Task: estimate the r2SCAN+rVV10 result for C$_{16}$H$_{14}$K$_{2}$N$_{6}$O$_{5}$ [C2].
Answer: mean on site force constant (K) 43 N/m, mean on site force constant (C) 806 N/m, mean on site force constant (O) 434 N/m, mean on site force constant (N) 646 N/m and mean on site force constant (H) 232 N/m

Task: estimate the HSE06 + SOC result for n-type carriers in Ti(SeO$_{3}$)$_{2}$ [P2$_{1}$/c].
Answer: Seebeck coefficient at 600 K (doping 1e+18 per cm³) -751 μV/K, Seebeck coefficient at 600 K (doping 1e+19 per cm³) -552 μV/K, Seebeck coefficient at 600 K (doping 1e+20 per cm³) -356 μV/K and Seebeck coefficient at 600 K (doping 1e+21 per cm³) -168 μV/K

Q: What does r2SCAN + SOC give for p-type carriers in Ba(ClO$_{4}$)$_{2}$ [Fddd] (remark: The holes are so heavy that they may hop rather than move in bands, which the calculation assumes)?
A: The Seebeck coefficient at 300 K (doping 1e+18 per cm³) is 786 μV/K, the Seebeck coefficient at 300 K (doping 1e+19 per cm³) is 588 μV/K, the Seebeck coefficient at 300 K (doping 1e+20 per cm³) is 390 μV/K and the Seebeck coefficient at 300 K (doping 1e+21 per cm³) is 194 μV/K.

Q: What does r2SCAN+U+rVV10 give for Fe(NH3)2C2O4 [C2/c]?
A: The mean phonon frequency (Fe) is 192 cm-1, the mean phonon frequency (C) is 958 cm-1, the mean phonon frequency (O) is 495 cm-1, the mean phonon frequency (N) is 544 cm-1 and the mean phonon frequency (H) is 1718 cm-1.